[r2SCAN with HSE06 band edges] Cu2BeSiS4 in I-42m, tetragonal, Al-for-Si substitution (Al_Si): acceptor level (0/-) above E_v = 0.02 eV, acceptor level (0/-) below E_c = 2.69 eV
[r2SCAN with HSE06 band edges] yttrium fluoride in P6_3/m, hexagonal, La-for-Y substitution (La_Y): acceptor level (0/-) above E_v = 9.83 eV, acceptor level (0/-) below E_c = 0.60 eV
[HSE06 hybrid DFT] Ruddlesden-Popper SrLa2Al2O7 in I4/mmm, tetragonal, H interstitial (H_i): transition level (+/-) above E_v = 3.03 eV, transition level (+/-) below E_c = 1.35 eV
[DD-RSH-CAM] La2MgGeO6 in R-3, rhombohedral, vacant Mg site (Va_Mg) (remark: further charges may be stable): transition level (4+/2+) above E_v = 1.33 eV, transition level (4+/2+) below E_c = 5.77 eV, transition level (2+/2-) above E_v = 1.89 eV, transition level (2+/2-) below E_c = 5.21 eV
[DD-RSH-CAM] orthorhombic GeS in Pnma, F on S's site: transition level (+/-) above E_v = 1.12 eV, transition level (+/-) below E_c = 0.53 eV
[HSE06 hybrid DFT] Ag2Ti4O9 in C2/m, monoclinic, Ag interstitial (Ag_i): donor level (+/0) above E_v = 3.01 eV, donor level (+/0) below E_c = 0.16 eV
[DD-RSH-CAM] Ca4P6O19 in P-1, triclinic, vacant O site (Va_O), Wyck. 2i, x/a = 0.18, y/b = 0.97, z/c = 0.44 (remark: further charges may be stable): double donor level (2+/+) above E_v = 3.94 eV, double donor level (2+/+) below E_c = 6.19 eV, donor level (+/0) above E_v = 4.58 eV, donor level (+/0) below E_c = 5.55 eV
[HSE06 hybrid DFT] C10H14N8O4S2 in P2_1/c, monoclinic, F-for-O substitution (F_O), on the 4e position, fractional coordinates 0.41, 0.54, 0.65: transition level (+/-) above E_v = 2.78 eV, transition level (+/-) below E_c = 2.21 eV
[HSE06 hybrid DFT] Bi6TeO12 in R-3, rhombohedral, Bi interstitial (Bi_i): transition level (3+/+) above E_v = 1.96 eV, transition level (3+/+) below E_c = 1.56 eV
[HSE06 hybrid DFT] rock salt magnesium oxide, Al-Sc pair (Al_Mg–Sc_Mg) (remark: at or just beyond a band edge in HSE06): donor level (+/0) above E_v = 6.78 eV, donor level (+/0) below E_c = -0.24 eV
[HSE06 hybrid DFT] Cu2HfTe2S in C2/m, F on Te's site, site 4i at 0.07 0 0.79: donor level (+/0) above E_v = 0.38 eV, donor level (+/0) below E_c = 0.03 eV
[r2SCAN with HSE06 band edges] Ag3P11 in Cm, monoclinic, vacant Ag site (Va_Ag), Wyckoff position 2a (0, 0, 0) (remark: From another starting structure this defect rearranged the whole cell, so a lower form exists, its energies are upper limits, and its levels may be wrong): acceptor level (0/-) above E_v = 0.04 eV, acceptor level (0/-) below E_c = 1.40 eV
[DD-RSH-CAM] rhombohedral aluminum carbide in R-3m, rhombohedral, Mg-for-Al substitution (Mg_Al), 6c lattice site at (0, 0, 0.29) in reduced coordinates: acceptor level (0/-) above E_v = 0.09 eV, acceptor level (0/-) below E_c = 2.22 eV
[DD-RSH-CAM] 4H-AlN in P63mc, N vacancy, site 2a at 0 0 0.31: triple donor level (3+/2+) above E_v = 1.35 eV, double donor level (2+/+) above E_v = 1.61 eV, double donor level (2+/+) below E_c = 4.72 eV, donor level (+/0) above E_v = 4.81 eV, donor level (+/0) below E_c = 1.52 eV, acceptor level (0/-) above E_v = 5.34 eV
[HSE06 hybrid DFT] ordered Hf0.5Zr0.5O2 in Pc, monoclinic, Al-Mg pair (Al_Hf–Mg_Hf), ordered mixed crystal (remark: the host may rearrange around Al_Hf–Mg_Hf(-1)): transition level (-/3-) above E_v = 1.81 eV, transition level (-/3-) below E_c = 3.78 eV
[HSE06 hybrid DFT] InSiTe3 in C2/m, In vacancy (remark: further charges may be stable): double donor level (2+/+) above E_v = 0.17 eV, double donor level (2+/+) below E_c = 0.93 eV, transition level (+/2-) above E_v = 0.61 eV, transition level (+/2-) below E_c = 0.48 eV, triple acceptor level (2-/3-) above E_v = 0.71 eV, triple acceptor level (2-/3-) below E_c = 0.39 eV